Relaxed structures from a DFT study of interstitial O near the interface of amorphous HfO2 on amorphous SiO2

They can include metastable forms and reference structures, such as a clean host or a free molecule. Learned potentials proposed many of the starting structures, and made any amorphous part.

A periodic cell (Hf40O151Si35, charge -2), relaxed in HSE06:
226
Lattice="11 0 0 0 11 0 0 0 24.3671" pbc="T T T"
Si 8.071 2.417 0.17
Hf 8.041 7.36 0.163
Hf 3.325 10.842 0.213
O 1.592 2.974 0.28
O 0.875 8.679 0.501
O 7.076 1.337 0.892
Hf 4.337 7.633 0.879
O 9.339 2.87 1.12
O 1.564 0.352 1.186
O 6.251 7.978 1.16
Hf 10.817 10.278 1.185
Hf 10.47 4.76 1.333
O 9.134 8.745 1.332
O 8.541 5.838 1.526
Hf 7.318 10.172 1.491
O 3.946 1.073 1.782
O 9.134 0.213 1.929
O 3.467 9.344 1.938
Hf 1.988 2.296 2.116
O 5.739 4.342 2.365
O 0.028 6.454 2.437
O 3.419 6.749 2.429
O 0.989 4.128 2.498
Hf 5.491 2.321 2.606
O 3.592 3.386 2.782
O 5.894 10.803 2.897
O 0.244 9.237 2.974
O 0.248 1.755 3.157
Hf 9.203 1.907 3.154
O 7.429 2.839 3.202
Hf 7.612 4.922 3.224
O 7.641 9.069 3.212
Hf 1.694 7.783 3.283
Hf 9.472 8.163 3.327
O 9.606 4.178 3.369
Hf 3.818 10.641 3.469
Hf 4.2 5.192 3.564
O 6.059 6.048 3.923
O 2.473 1.048 3.966
Hf 0.233 5.178 4.243
O 8.241 0.495 4.363
O 8.595 6.631 4.362
O 5.13 1.784 4.491
O 2.185 5.98 4.471
O 2.772 8.894 4.527
O 0.12 7.31 4.663
Hf 6.773 10.01 4.771
Hf 1.01 1.837 5.105
O 4.776 10.226 5.175
O 9.901 2.247 5.277
O 9.186 9.088 5.321
O 1.322 3.822 5.387
O 4.093 4.096 5.397
O 7.496 4.474 5.505
O 4.346 6.491 5.607
O 6.172 8.228 5.607
O 0.23 0.09 5.825
Hf 6.428 6.271 5.876
Hf 9.137 0.341 6.139
O 10.184 5.275 6.076
Hf 4.11 8.51 6.137
Hf 9.757 7.335 6.194
Hf 4.406 2.269 6.282
Hf 2.75 5.264 6.429
Hf 8.992 3.657 6.516
O 2.428 1.683 6.65
O 7.238 10.691 6.682
O 8.034 6.786 7.143
O 8.311 1.87 7.203
O 0.384 8.037 7.252
O 2.716 9.758 7.396
Hf 0.741 10.041 7.397
O 4.826 0.608 7.535
O 3.172 7.043 7.53
O 5.865 2.904 7.593
O 0.063 3.074 7.936
O 3.372 3.745 7.911
O 9.717 10.324 7.863
O 1.246 5.516 7.976
O 5.04 8.817 7.954
O 5.783 5.789 8.086
Hf 6.708 0.987 8.199
Hf 1.841 2.278 8.507
O 8.795 4.255 8.475
O 0.827 0.514 8.786
Hf 1.653 7.388 8.793
Hf 7.78 6.04 8.993
Hf 3.984 10.364 8.957
Hf 5.054 4.015 9.201
Hf 10.818 4.637 9.17
O 9.765 6.486 9.322
Hf 4.841 7.39 9.325
O 3.314 1.302 9.533
O 0.403 8.971 9.64
O 6.062 10.486 9.612
O 8.387 1.126 9.677
O 3.143 8.512 9.705
O 6.883 7.609 9.819
Hf 10.032 10.837 9.81
O 3.766 5.804 9.962
O 5.921 2.229 10.057
O 6.832 4.628 10.178
O 1.36 3.555 10.277
Hf 7.947 2.925 10.547
O 1.052 6.262 10.489
O 9.027 9.262 10.695
O 9.822 3.701 10.858
Hf 10.395 7.68 10.904
O 3.949 3.652 11.018
Hf 7.009 9.365 10.974
O 10.743 0.906 11.267
O 5.091 8.351 11.308
O 3.864 10.609 11.289
Hf 4.19 1.69 11.387
Hf 2.571 5.085 11.45
Hf 0.249 2.647 11.878
O 8.951 6.638 11.919
Si 4.144 9.322 12.21
O 7.305 10.877 12.186
O 2.343 1.883 12.349
O 7.831 2.439 12.415
O 0.352 7.842 12.601
O 5.418 1.581 12.916
Si 6.98 1.2 13.032
O 0.994 4.378 12.973
O 3.452 5.909 13.039
O 7.238 8.21 12.986
O 2.888 8.726 13.031
Si 8.372 7.063 13.332
O 5.171 9.746 13.429
Si 1.801 1.429 13.835
O 0.31 2.004 13.801
O 1.813 10.85 13.995
Si 0.038 7.58 14.145
Si 6.142 8.682 14.139
O 7.689 5.871 14.178
O 9.62 4.166 14.303
O 9.437 7.796 14.317
Si 0.222 4.545 14.431
Si 4.308 6.054 14.387
O 5.342 7.322 14.414
Si 2.24 9.37 14.381
O 7.424 0.944 14.569
O 5.057 4.627 14.618
O 0.394 6.124 14.704
O 2.801 2.07 14.91
O 0.946 8.62 14.969
Si 8.385 4.787 15.165
O 7.03 9.401 15.282
O 3.33 9.377 15.57
Si 7.652 10.866 15.72
O 7.213 3.821 15.757
O 0.701 3.86 15.813
O 3.501 6.31 15.788
Si 5.598 3.907 15.969
O 9.208 10.902 16.19
O 4.953 2.448 16.253
Si 3.413 1.983 16.394
O 9.082 5.504 16.429
O 0.335 1.386 16.833
O 6.833 0.288 17.04
O 3.167 0.529 17.019
Si 0.905 2.91 17.094
Si 3.375 9.946 17.075
O 5.061 4.785 17.236
Si 4.269 6.209 17.22
O 2.506 2.925 17.347
Si 10.027 0.597 17.412
O 5.467 7.275 17.412
O 4.817 9.755 17.692
Si 8.983 5.667 18.024
O 2.383 9.102 18.022
O 9.186 1.735 18.219
Si 6.201 10.353 18.173
O 0.177 3.419 18.445
O 3.199 6.544 18.378
O 7.739 6.554 18.403
O 7.096 9.041 18.474
O 10.354 10.461 18.514
O 10.305 6.386 18.575
Si 6.527 7.533 18.606
O 8.72 4.239 18.713
Si 9.716 3.03 19.044
Si 2.635 7.902 19.096
O 6.003 0.218 19.498
O 1.256 7.549 19.779
Si 10.727 7.127 19.946
Si 9.902 10.097 20.038
O 5.924 7.22 20.062
O 3.657 8.431 20.24
O 9.88 8.491 20.177
O 8.434 10.665 20.389
O 9.744 2.805 20.646
Si 7.06 0.452 20.688
O 7.299 2.029 20.788
O 10.952 10.8 21.032
Si 4.752 7.598 21.112
O 10.533 6.105 21.182
Si 8.44 2.815 21.619
O 3.993 6.28 21.635
O 7.9 4.303 21.888
O 6.372 10.948 22.035
O 1.118 1.758 22.346
O 5.434 8.514 22.267
Si 0.499 0.26 22.483
O 2.782 4.006 22.579
O 5.321 4.265 22.586
O 1.124 7.421 22.624
Si 3.961 5.125 22.801
Si 10.738 6.521 22.756
O 1.742 10.184 22.83
O 8.655 2.061 23.041
Si 6.807 4.669 23.043
Si 6.154 9.742 23.056
Si 2.243 2.591 23.225
O 9.511 7.421 23.213
O 6.902 6.211 23.382
O 3.402 1.478 23.463
Si 1.665 8.645 23.488
O 10.481 10.982 23.678
O 10.869 5.312 23.82
O 3.245 8.649 23.84
O 7.539 9.37 23.802
O 3.976 5.946 24.191
O 7.171 3.746 24.326
O 5.296 10.258 24.333

A periodic cell (Hf40O151Si35, charge +2), relaxed in HSE06:
226
Lattice="11 0 0 0 11 0 0 0 24.3671" pbc="T T T"
O 7.054 3.573 0.127
Si 8.071 2.298 0.192
Hf 8.069 7.275 0.155
Hf 3.332 10.686 0.193
O 0.88 8.576 0.494
O 1.225 3.222 0.566
Hf 4.399 7.54 0.834
O 7.134 1.153 0.94
O 9.385 2.746 1.084
Hf 10.635 4.587 1.102
Hf 10.868 10.198 1.219
O 1.627 0.193 1.304
O 6.305 8 1.251
O 8.787 5.695 1.433
O 9.091 8.628 1.425
Hf 7.349 10.017 1.477
O 4.029 0.823 1.831
O 3.483 9.226 1.794
O 9.193 0.081 2.001
Hf 2.298 2.065 2.044
O 0.66 5.865 2.297
O 4.274 3.296 2.449
O 3.495 6.597 2.383
Hf 5.747 1.887 2.62
O 0.298 9.06 2.944
O 5.888 10.748 2.893
O 7.492 2.891 2.962
O 0.357 1.577 3.05
Hf 9.385 1.81 3.118
Hf 1.729 7.565 3.128
Hf 7.962 4.846 3.153
O 9.909 4.056 3.28
O 7.655 9.186 3.345
O 1.815 3.577 3.42
Hf 3.787 10.418 3.436
Hf 9.431 8.295 3.464
Hf 3.985 4.96 3.588
O 6.01 5.386 3.557
O 2.718 1.054 3.951
O 8.35 6.654 4.18
Hf 0.435 5.045 4.318
O 3.056 8.587 4.259
O 8.326 0.557 4.405
O 10.983 7.119 4.478
O 5.522 1.649 4.595
O 2.271 6.003 4.568
Hf 6.724 10.172 4.829
Hf 1.284 2.089 4.969
O 4.727 10.217 5.197
O 10.185 2.157 5.307
O 3.958 3.883 5.346
O 7.749 4.409 5.367
O 6.194 8.227 5.403
O 9.379 9.079 5.4
O 1.416 9.998 5.371
Hf 6.652 6.26 5.454
O 4.584 6.296 5.593
O 1.335 3.948 5.816
O 0.589 0.061 5.863
O 10.22 5.309 6.029
Hf 4.188 8.358 6.003
Hf 9.305 0.248 6.148
Hf 4.522 2.142 6.231
Hf 9.911 7.291 6.324
O 2.376 9.796 6.419
Hf 9.174 3.591 6.56
Hf 2.838 5.208 6.569
O 2.511 1.75 6.667
O 7.372 10.652 6.71
O 7.996 6.748 7.004
O 8.448 1.809 7.138
O 0.462 8.007 7.324
O 5.961 2.867 7.527
O 3.236 7.071 7.524
O 4.908 0.601 7.589
O 4.933 8.92 7.89
Hf 0.927 9.966 7.887
O 9.9 10.409 7.921
O 0.011 3.122 7.988
O 3.446 3.856 8.002
O 1.278 5.528 8.034
Hf 6.86 1.015 8.192
O 5.679 5.772 8.274
O 8.778 4.307 8.415
Hf 1.851 2.389 8.526
Hf 7.74 6.071 8.936
Hf 1.687 7.281 8.933
O 2.631 9.301 8.923
O 0.875 0.662 8.971
Hf 5.18 3.902 9.155
Hf 10.757 4.681 9.228
O 9.706 6.577 9.173
Hf 4.855 7.418 9.157
Hf 4.211 10.561 9.158
O 3.433 1.517 9.536
O 6.235 10.541 9.59
O 8.434 1.24 9.661
O 0.329 8.951 9.712
O 6.813 7.647 9.794
Hf 9.987 10.961 9.939
O 5.984 2.247 10.086
O 3.28 6.541 10.124
O 6.894 4.641 10.177
O 1.347 3.605 10.299
O 0.803 6.202 10.522
Hf 7.951 2.976 10.663
O 8.963 9.344 10.717
O 9.801 3.796 10.884
O 3.979 3.962 10.918
Hf 10.266 7.678 10.902
O 4.785 8.682 10.932
Hf 6.989 9.387 11.053
O 3.841 10.879 11.335
O 10.657 1.001 11.399
Hf 4.121 1.955 11.478
Hf 2.473 5.248 11.541
O 8.79 6.633 11.812
Hf 0.233 2.767 11.945
Si 4.05 9.502 12.16
O 7.264 10.956 12.181
O 2.323 2.097 12.414
O 7.826 2.497 12.511
O 0.293 7.791 12.547
O 5.397 1.696 12.921
O 7.099 8.156 12.925
O 2.783 8.888 12.923
O 0.977 4.517 12.992
Si 6.947 1.254 13.086
O 3.421 6 13.096
Si 8.265 7.017 13.268
O 5.178 9.719 13.306
Si 1.78 1.567 13.906
O 0.302 2.169 13.861
O 1.75 10.985 13.903
O 7.617 5.829 14.124
Si 10.95 7.63 14.107
O 9.334 7.802 14.195
Si 6.096 8.691 14.155
O 9.617 4.224 14.27
Si 2.123 9.496 14.308
Si 0.201 4.639 14.485
Si 4.261 6.082 14.471
O 5.284 7.368 14.509
O 7.364 0.963 14.608
O 5.002 4.646 14.656
O 0.347 6.224 14.745
O 0.805 8.765 14.852
O 2.812 2.131 14.97
Si 8.347 4.782 15.14
O 7.043 9.436 15.221
O 3.219 9.465 15.479
O 7.182 3.819 15.742
Si 7.708 10.875 15.728
O 3.427 6.31 15.848
O 0.705 3.976 15.862
Si 5.573 3.917 16.002
O 9.284 10.959 16.129
O 4.942 2.453 16.317
O 9.063 5.511 16.379
Si 3.393 2.014 16.476
O 0.335 1.499 16.824
Si 3.374 9.979 17.005
O 7.012 0.247 17.119
O 3.08 0.554 17.061
Si 0.9 3.01 17.143
O 5.057 4.812 17.263
Si 4.171 6.177 17.293
Si 10.033 0.694 17.387
O 2.5 2.994 17.401
O 4.899 9.865 17.394
O 5.269 7.331 17.556
Si 8.936 5.743 17.964
O 2.511 9.062 18
O 9.167 1.833 18.177
O 7.638 6.592 18.231
Si 6.186 10.362 18.159
O 3.066 6.434 18.442
O 0.16 3.493 18.501
O 10.227 6.551 18.474
O 10.383 10.588 18.523
O 6.949 9.026 18.642
O 8.713 4.352 18.739
Si 6.433 7.499 18.66
Si 9.674 3.11 19.044
Si 2.631 7.869 19.094
O 5.914 0.266 19.454
O 1.203 7.684 19.752
Si 10.673 7.248 19.851
Si 9.889 10.207 20.022
O 5.942 7.041 20.131
O 9.835 8.602 20.168
O 3.684 8.326 20.257
O 8.425 10.809 20.326
Si 6.989 0.47 20.633
O 9.619 2.839 20.652
O 7.144 2.049 20.864
O 10.463 6.168 21.052
Si 4.75 7.464 21.13
O 10.926 10.86 21.096
Si 8.336 2.803 21.64
O 3.955 6.172 21.683
O 6.363 10.81 21.953
O 7.807 4.266 22.069
O 5.451 8.347 22.326
O 1.057 7.44 22.549
Si 0.447 0.256 22.558
O 1.002 1.794 22.592
Si 10.684 6.523 22.614
O 5.208 4.128 22.725
O 2.602 4.03 22.763
Si 3.883 5.055 22.862
O 1.75 10.211 22.913
O 8.592 1.997 23.048
Si 6.172 9.637 23
Si 6.687 4.534 23.214
O 9.446 7.368 23.161
Si 1.97 2.737 23.502
Si 1.653 8.592 23.461
O 10.834 5.279 23.657
O 6.762 6.054 23.681
O 3.236 8.555 23.786
O 7.543 9.275 23.802
O 10.456 10.903 23.757
O 3.081 1.74 24.139
O 3.923 5.866 24.249
O 5.282 10.222 24.239

A periodic cell (Hf40O150Si35), relaxed in r2SCAN:
225
Lattice="11 0 0 0 11 0 0 0 24.3671" pbc="T T T"
O 7.098 3.608 0.011
Si 8.085 2.32 0.13
Hf 7.941 7.357 0.183
Hf 3.222 10.735 0.259
O 1.082 3.313 0.54
O 0.848 8.523 0.505
O 7.173 1.16 0.826
Hf 4.304 7.586 0.879
O 9.339 2.782 1.098
Hf 10.428 4.643 1.157
O 6.187 8.07 1.218
Hf 10.746 10.092 1.205
O 1.418 0.222 1.353
O 9.012 8.716 1.431
O 8.598 5.832 1.5
Hf 7.329 10.172 1.552
O 3.447 9.323 1.831
O 3.923 0.942 1.883
Hf 2.127 2.109 1.999
O 9.259 0.186 2.094
O 0.635 5.688 2.351
O 5.706 4.209 2.45
O 3.448 6.729 2.474
Hf 5.489 2.192 2.696
O 3.453 3.375 2.777
O 5.849 10.866 2.904
O 0.201 8.998 2.959
O 7.485 2.75 3.105
Hf 9.279 1.942 3.184
O 0.457 2.443 3.172
Hf 7.593 4.862 3.187
O 9.623 4.205 3.284
Hf 1.659 7.563 3.293
O 7.562 9.182 3.362
Hf 9.313 8.255 3.51
Hf 3.708 10.505 3.484
Hf 4.229 5.17 3.608
O 6.077 6.098 3.769
O 2.369 0.92 3.901
Hf 0.247 4.958 4.327
O 8.243 0.554 4.415
O 8.414 6.684 4.448
O 2.767 8.774 4.445
O 10.953 7.04 4.473
O 5.228 1.784 4.583
O 2.182 5.927 4.558
Hf 6.64 10.208 4.841
Hf 1.098 1.845 5.145
O 4.64 10.28 5.218
O 9.966 2.276 5.254
O 4.122 4.057 5.371
O 7.484 4.434 5.392
O 9.364 9.06 5.392
O 1.407 3.807 5.5
O 4.447 6.46 5.575
O 6.159 8.336 5.555
Hf 6.556 6.387 5.721
O 0.277 0.097 5.818
O 10.166 5.197 6.072
Hf 9.189 0.313 6.16
Hf 4.118 8.48 6.157
Hf 9.842 7.243 6.267
Hf 4.481 2.305 6.387
Hf 8.911 3.62 6.538
Hf 2.834 5.244 6.482
O 2.497 1.679 6.65
O 7.266 10.686 6.719
O 8.07 6.798 7.123
O 0.513 7.976 7.148
O 8.383 1.824 7.227
O 2.759 9.77 7.372
Hf 0.778 9.997 7.402
O 3.222 7.041 7.5
O 4.89 0.627 7.563
O 5.984 2.936 7.627
O 0.081 3.037 7.93
O 3.466 3.719 7.912
O 1.305 5.474 7.949
O 5.081 8.817 7.937
O 9.751 10.298 7.867
O 5.839 5.803 8.133
Hf 6.758 0.999 8.272
Hf 1.866 2.256 8.536
O 8.795 4.25 8.461
O 0.876 0.492 8.774
Hf 1.72 7.35 8.809
Hf 7.812 6.058 9.01
Hf 4.02 10.364 8.976
Hf 10.851 4.611 9.147
Hf 5.117 4.055 9.248
O 9.841 6.504 9.178
Hf 4.905 7.399 9.334
O 3.358 1.299 9.535
O 0.459 8.932 9.543
O 6.097 10.49 9.629
O 8.441 1.152 9.708
O 3.18 8.514 9.684
O 6.949 7.652 9.797
Hf 10.062 10.869 9.812
O 3.772 5.825 9.935
O 5.975 2.239 10.077
O 6.885 4.66 10.235
O 1.402 3.535 10.254
O 1.069 6.228 10.464
Hf 7.981 2.951 10.608
O 9.086 9.285 10.685
Hf 10.422 7.674 10.836
O 9.863 3.722 10.852
O 4.005 3.671 11.026
Hf 7.061 9.375 11.004
O 10.827 0.909 11.255
O 5.128 8.349 11.293
O 3.905 10.609 11.289
Hf 4.225 1.694 11.408
Hf 2.604 5.084 11.467
O 8.935 6.628 11.774
Hf 0.289 2.66 11.894
Si 4.184 9.316 12.214
O 7.365 10.899 12.192
O 2.387 1.922 12.339
O 7.874 2.46 12.469
O 0.377 7.822 12.524
O 5.455 1.577 12.93
O 7.254 8.19 12.941
O 1.058 4.395 12.963
O 3.504 5.928 13.019
O 2.914 8.713 13.008
Si 7.021 1.203 13.069
Si 8.38 7.012 13.223
O 5.22 9.73 13.43
Si 1.867 1.463 13.84
O 0.357 2 13.8
O 7.699 5.796 14.032
O 1.956 10.887 13.986
Si 0.058 7.594 14.079
Si 6.193 8.661 14.143
O 9.445 7.735 14.211
O 9.691 4.184 14.276
Si 0.287 4.587 14.43
Si 4.347 6.042 14.387
O 5.399 7.3 14.437
Si 2.271 9.374 14.358
O 7.461 0.93 14.598
O 5.078 4.601 14.602
O 0.47 6.168 14.677
O 2.85 2.156 14.897
O 0.91 8.696 14.882
Si 8.406 4.782 15.091
O 7.109 9.371 15.272
O 3.34 9.299 15.562
O 7.256 3.805 15.712
Si 7.723 10.837 15.734
O 0.766 3.92 15.819
O 3.514 6.29 15.774
Si 5.64 3.891 15.954
O 9.286 10.894 16.193
O 5.006 2.425 16.264
O 9.051 5.589 16.334
Si 3.452 1.988 16.385
O 0.38 1.448 16.796
O 3.14 0.511 16.934
Si 3.38 9.931 17.046
O 6.924 0.239 17.068
Si 0.964 2.958 17.096
O 5.113 4.792 17.216
Si 4.265 6.189 17.217
Si 10.091 0.646 17.393
O 2.565 2.934 17.359
O 5.411 7.306 17.457
O 4.83 9.797 17.657
Si 8.967 5.729 17.933
O 2.408 9.083 18.018
O 9.226 1.776 18.198
Si 6.207 10.355 18.189
O 3.17 6.488 18.373
O 7.707 6.566 18.37
O 0.226 3.46 18.452
O 10.28 6.49 18.467
O 10.483 10.557 18.529
O 8.751 4.291 18.62
O 7.036 9.03 18.61
Si 6.482 7.51 18.653
Si 9.739 3.093 19.002
Si 2.63 7.864 19.077
O 5.991 0.285 19.472
O 1.241 7.534 19.766
Si 10.685 7.195 19.859
Si 9.951 10.19 20.019
O 5.892 7.097 20.103
O 9.892 8.584 20.141
O 3.647 8.375 20.248
O 8.488 10.8 20.306
Si 7.081 0.515 20.628
O 9.708 2.922 20.622
O 7.258 2.1 20.779
O 10.369 6.176 21.089
Si 4.729 7.544 21.135
O 10.966 10.855 21.101
Si 8.406 2.886 21.593
O 3.94 6.26 21.732
O 7.793 4.333 21.968
O 6.453 10.935 21.975
O 5.443 8.482 22.272
O 0.951 7.506 22.524
Si 0.39 0.279 22.593
O 0.915 1.831 22.608
Si 10.55 6.613 22.648
O 5.181 4.179 22.696
O 2.561 4.079 22.768
Si 3.855 5.104 22.888
O 8.692 2.084 22.991
Si 6.111 9.777 23.007
O 1.705 10.252 22.976
Si 6.684 4.585 23.14
O 9.33 7.51 23.16
Si 1.858 2.817 23.518
Si 1.609 8.601 23.471
O 6.738 6.116 23.586
O 10.66 5.384 23.71
O 10.358 10.867 23.739
O 3.191 8.562 23.791
O 7.427 9.408 23.887
O 5.099 10.409 24.106
O 2.938 1.801 24.199
O 3.887 5.881 24.296
